First-principles data

Calculations on Mn2LaBaO6 [Fm-3m] with r2SCAN yield a largest atomic moment of 3.00 μB, a magnetisation of 0.69 T, a size of the spin polarisation at Fermi level of 100 % and a lead of parallel spins over the best other order of 21 meV per magnetic atom. In the lab, Mn2LaBaO6 (A-site ordered perovskite, tetragonal, P4/mmm) shows a saturation moment per atom of 0.6 μB (in 5 T field, magnetization).

With r2SCAN, we obtain for Pt5PdUTh [P4/mmm] (remark: the magnetic order is undecided) a largest atomic moment of 2.09 μB, a magnetisation of 0.19 T and a size of the spin polarisation at Fermi level of 88 %.

Calculations on TiCrN2 [I41/amd] with r2SCAN yield a largest atomic moment of 2.28 μB, a magnetisation of 0.71 T, a size of the spin polarisation at Fermi level of 21 % and a lead of parallel spins over the best other order of 61 meV per magnetic atom.

Calculations on CrRuO4 [P2/c] with PBE+U yield a largest atomic moment of 2.28 μB and a magnetisation of 0.00 T.

With r2SCAN, we obtain for Cu3PbO4 [Imma] a largest atomic moment of 0.58 μB, a magnetisation of 0.00 T and a lead of parallel spins over the best other order of -56 meV per magnetic atom.

With r2SCAN+U, we obtain for Fe2BeO4 [Fd-3m] a largest atomic moment of 3.99 μB, a magnetisation of 1.78 T and a lead of parallel spins over the best other order of 4 meV per magnetic atom.

Calculations on TcReAlO6 [P42nm] with r2SCAN yield a largest atomic moment of 1.08 μB and a magnetisation of 0.00 T.

With r2SCAN+rVV10, we obtain for HfMoI7 [C2/m] a largest atomic moment of 2.28 μB, a magnetisation of 0.00 T and a lead of parallel spins over the best other order of -9 meV per magnetic atom.

Calculations on Mn4NI5 [P31m] with r2SCAN+U+rVV10 yield a largest atomic moment of 3.93 μB, a magnetisation of 0.00 T and a lead of parallel spins over the best other order of -104 meV per magnetic atom.

With r2SCAN+U, we obtain for FeKCl4 [I-4] (remark: the magnetic order is undecided) a largest atomic moment of 3.90 μB, a magnetisation of 0.33 T and a lead of parallel spins over the best other order of 0.0 meV per magnetic atom.

Calculations on Cs2PbPdCl6 [Fm-3m] with r2SCANh yield a largest atomic moment of 1.16 μB and a magnetisation of 0.00 T.

Calculations on Na2AgInF7 [Imma] with r2SCAN yield a largest atomic moment of 0.48 μB, a magnetisation of 0.00 T and a lead of parallel spins over the best other order of -82 meV per magnetic atom.

Calculations on Co3SrO6 [P-31m] with r2SCAN (remark: the magnetic order is undecided) yield a largest atomic moment of 0.34 μB, a magnetisation of 0.00 T, a size of the spin polarisation at Fermi level of 0.0 % and a lead of parallel spins over the best other order of -1 meV per magnetic atom.

Calculations on FeLiSiO4 [Pc] with r2SCAN+U yield a largest atomic moment of 3.82 μB, a magnetisation of 0.00 T and a lead of parallel spins over the best other order of -5 meV per magnetic atom.

Calculations on TiCuSi [P-62m] with r2SCAN yield a largest atomic moment of 0.60 μB, a magnetisation of 0.00 T, a size of the spin polarisation at Fermi level of 0.0 % and a lead of parallel spins over the best other order of -33 meV per magnetic atom.

Calculations on CeTeCl [P4/nmm] with r2SCAN+rVV10 (remark: the magnetic order is undecided) yield a largest atomic moment of 1.01 μB, a magnetisation of 0.00 T and a lead of parallel spins over the best other order of 0.0 meV per magnetic atom.

With r2SCAN+U, we obtain for CsFeF6 [R-3] (remark: the magnetic order is undecided) a largest atomic moment of 2.51 μB, a magnetisation of 0.00 T and a lead of parallel spins over the best other order of 0.0 meV per magnetic atom.

With r2SCAN, we obtain for NiCaO2 [R-3m] a largest atomic moment of 1.64 μB, a magnetisation of 0.00 T and a lead of parallel spins over the best other order of -2 meV per magnetic atom.

Calculations on MnSr2O3F [P4/nmm] with r2SCAN+U yield a largest atomic moment of 3.17 μB, a magnetisation of 0.00 T and a lead of parallel spins over the best other order of -1 meV per magnetic atom.

Calculations on TiAlAc2O6 [R-3] with r2SCAN+U (remark: the magnetic order is undecided) yield a largest atomic moment of 0.69 μB, a magnetisation of 0.09 T and a lead of parallel spins over the best other order of -0.2 meV per magnetic atom.

Calculations on U4K3O12 [C2/m] with r2SCAN+U (remark: the magnetic order is undecided) yield a largest atomic moment of 0.91 μB, a magnetisation of 0.03 T and a lead of parallel spins over the best other order of -5 meV per magnetic atom.

With r2SCAN, we obtain for CrBe2F6 [P-1] a largest atomic moment of 2.81 μB, a magnetisation of 0.00 T and a lead of parallel spins over the best other order of -277 meV per magnetic atom.

With r2SCAN+rVV10, we obtain for ThCr2Si2-type Co2TlSe2 a largest atomic moment of 2.16 μB, a magnetisation of 0.00 T, a size of the spin polarisation at Fermi level of 0.0 % and a lead of parallel spins over the best other order of -10 meV per magnetic atom. When Co2TlSe2 (I4/mmm) is measured, the ordered moment is 0.46 μB (for Co, incommensurate helical structure, moments in ab-plane, neutron diffraction).

With r2SCAN, we obtain for VFeCoO4 [Imma] (remark: the magnetic order is undecided) a largest atomic moment of 3.77 μB, a magnetisation of 0.00 T, a size of the spin polarisation at Fermi level of 100 % and a lead of parallel spins over the best other order of -134 meV per magnetic atom.